According to DFT-PBEsol, Mo incorporated on the W sublattice (next to 1 V and 7 W) in V2W7 [P-3m1, trigonal] (on 1 of 28 sublattice sites) has an average DOS within approximately ±0.4 eV of the Fermi level of 0.441 states/eV per atom.
According to rSCAN, a (11-20) slab of wurtzite AlAs [P63mc, hexagonal] (14.0 Å slab) has an ionization potential of 5.7 eV. Experimentally, AlAs (F-43m) has an ionisation energy of 6 eV.
According to DFT-r2SCAN, a neutral Mg vacancy in Mg2Au4CuSn [R-3m] (32-atom cell) has an average DOS within approximately ±0.4 eV of the Fermi level of 0.287 states/eV per atom.
According to DFT-PBEsol, a (110) slab of zircon-type ScAsO4 [I41/amd, tetragonal] (4.8 Å slab) has an electron affinity (EA) of 4.6 eV.
According to PET-OMat-S (machine-learned potential), Hf2TiPt2NiAl3 [Amm2] has a B0 of 150 GPa.
According to DD-PBE0, Se incorporated on the Te sublattice (site 1 of 3) in MgCd5Te6 [P-4m2, tetragonal] (on 1 of 12 sublattice sites) has a calculated maximum gap around the Fermi energy of 1.616 eV and a calculated energy of the lowest unoccupied state relative to the highest occupied state of 1.616 eV.
According to DFT (LDA), NpCuPO [P4/nmm] has an average DOS within approximately ±0.4 eV of the Fermi level of 1.283 states/eV per atom, a spin polarisation near the Fermi level of 93.26 % and a maximum spin magnetic moment on a single atom of 2.660 μB.
At the DFT-HSE06 level, Sc incorporated on the In sublattice in La6In2CO [Fm-3m, cubic] (on 1 of 8 sublattice sites) (remark: doubtful) shows a substitution energy of 2.8 eV.
At the DFT-PBEsol level, a neutral Pt-on-W antisite in WPt5 [R32] (24-atom cell) shows an average DOS within approximately ±0.4 eV of the Fermi level of 0.954 states/eV per atom.
At the PBE0 level, Li substituting for W in tetragonal WO3 [P4/ncc] (1 in 8) shows a calculated energy of the lowest unoccupied state relative to the highest occupied state of 0.000 eV and a maximum spin magnetic moment on a single atom of 0.637 μB.
At the DFT-r2SCAN level, neutral antisite Te on the Y sublattice (next to 4 Bi and 2 Te) in Y5Bi4Te [I4/m, tetragonal] (simulation box of 30 atoms) (remark: doubtful) shows an average DOS within approximately ±0.4 eV of the Fermi level of 0.250 states/eV per atom.
At the r²SCAN+D3(BJ) level, an atomically thin sheet of HfS2 [R-3m, rhombohedral] (2L) shows a calculated min. direct gap of 2.370 eV.
At the optPBE-vdW level, B incorporated on the Se sublattice in a sheet of Pd2Te2SeS (on 1 of 4 sublattice sites) shows an average DOS within approximately ±0.4 eV of the Fermi level of 0.480 states/eV per atom.
According to DFT-PBEsol, N substituting for O in hexagonal Gd2O2S [P-3m1] (8.33% N) has a unit-cell parameter a of 3.825 angstrom, a c-axis length of 6.594 angstrom, a mean dopant-site bond length (CN = 4) of 2.295 angstrom and a relative variation of the volume per atom of 0.236 %.
According to DFT-HSE06, B incorporated on the Ga sublattice (site 2 of 2) in hexagonal Ga2S3 (on 1 of 12 sublattice sites) has a calculated maximum gap around the Fermi energy of 2.981 eV and a calculated energy of the lowest unoccupied state relative to the highest occupied state of 2.981 eV. As measured, undoped Ga2S3 (α) has an optical gap of 3.42 eV (77 K).
According to DFT-r2SCAN, the (100) surface of BaMgBi2 [P4/nmm] (7.0 Å film) has a work function φ of 3.9 eV.
According to PBEsol+DMFT, IrCo3Te8 [C2/m, monoclinic] has a maximum long-time d-shell magnetic moment in the paramagnetic phase of 0.075 μB, an instantaneous d-shell moment (maximum over sites) of 1.327 μB and an effective mass enhancement of 1.121.
According to HSEsol, TaPt [Pmma, orthorhombic] has a calculated bandgap of 0.0 eV. Experiment gives TaPt (phase not stated) a band gap of 0 eV (a metal, no gap).
At the DFT-PBEsol level, Ba4Cu4TeSSe4 [P-1, triclinic] (remark: doubtful: it relaxed to a cell whose proportions differ from the given one's by over 8%) shows an electron band mass of 0.22 m_0.
At the DFT-PBEsol level, LaAgF4 [P4/mmm, tetragonal] (remark: doubtful) shows a mh* (harmonic average over directions) of 6.562 m_0.
According to DFT-r2SCAN, a (11-20) slab of Cr2InCl6 [P-31m, trigonal] (6.2 Å slab) has an electron affinity (EA) of 5.4 eV.
According to vdW-DF3-opt1, I incorporated on the Te sublattice (next to 3 Sb) in BiSb2Te3 [P-3m1, trigonal] (on 1 of 18 sublattice sites) (remark: doubtful) has a substitution energy of 0.0 eV.
At the DFT-PBEsol level, Hf2ZrZnP [Cmc21] shows an average DOS within approximately ±0.4 eV of the Fermi level of 0.700 states/eV per atom and a mixing energy relative to Zr3ZnP and Hf3ZnP in the Cmcm structure of 1.308 meV per atom.
According to r²SCAN+rVV10, the (100) surface of HfCoSi [P4/nmm] (5.5 Å film) has a work function φ of 4.2 eV.
According to DFT-HSE06, a sheet of HfSSe has an ionization potential of 6.4 eV.
According to PET-OMAD-S (machine-learned potential), Rh2In2Sn [P-3m1, trigonal] has a single-crystal elastic constant C44 of 48.40 GPa, a polycrystalline Poisson's ratio ν (Hill average) of 0.326, a vL (polycrystal) of 4.408 km s⁻¹, a transverse sound velocity vt of the polycrystalline aggregate of 2.238 km s⁻¹ and a Debye characteristic temperature from elastic data of 280.4 K.
At the WC level, the (100) surface of AgIn2AsSe2 [I-4m2] (10.7 Å film) shows a work function φ of 4.7 eV.
At the EAM (force field) level, TaW5Mo6 [Immm, orthorhombic] shows a GH of 129.1 GPa, a Young's modulus (Voigt–Reuss–Hill average) of 336.2 GPa, a polycrystalline Poisson's ratio ν (Hill average) of 0.302, a vL (polycrystal) of 5.604 km s⁻¹, a transverse sound velocity vt of the polycrystalline aggregate of 2.987 km s⁻¹ and a Debye characteristic temperature from elastic data of 394.1 K.
At the WC level, a (010) slab of Y2ScAlO6 [P21/c, monoclinic] (11.1 Å slab) shows a calculated min. direct gap of 3.766 eV.
At the HSEsol+SOC level, a (010) slab of NbCuSn [Pnma, orthorhombic] (5.8 Å slab) (remark: doubtful: it includes the strain energy of another functional's geometry) shows a surface energy γ of 1.8 J/m2.
At the DFT (LDA) level, In incorporated on the Sn sublattice (site 6 of 6) in Sn6CGe5 [P1, triclinic] (on 1 of 12 sublattice sites) shows an average DOS within approximately ±0.4 eV of the Fermi level of 0.179 states/eV per atom.
At the MACE-MPA-0 (machine-learned potential) level, a neutral Ir-on-Ru antisite in MgTaRuIr [F-43m] (32-atom cell, from the pure elements) shows a ΔEf of -0.3 eV.